| crystal | case | functional | remark | stable charge with the Fermi level at the VBM of orthorhombic Hf0.5Zr0.5O2 [e] | stable charge with the Fermi level at the CBM of orthorhombic Hf0.5Zr0.5O2 [e] |
|---|---|---|---|---|---|
| oxygen at an interstitial site near the junction of orthorhombic-phase Hf0.5Zr0.5O2(100) and amorphous SiO2 | site in a-SiO2 at 1.0 Å from interface no. 2, bound to 1 O in the +2 state and to 1 Hf plus 1 Si in the -2 state | TASK | one site in one model; shallow levels aren't counted; includes a wider rearrangement of the stack; the defect moves or rebonds away from this site; its depth differs with its charge | 2 | -2 |